Q: What does r²SCAN+rVV10 give for initially bare InP(110), after adsorbing 2.0 HCl per nm² (1.47 nm² cell) (remark: from a provisional projection)?
A: The mean ICOHP of the intact back bonds to P before the modification (surface In bonded to 1 Cl of the added atoms) is -4.89 eV and the mean ICOHP of the intact back bonds to P after the modification (surface In bonded to 1 Cl of the added atoms) is -4.37 eV.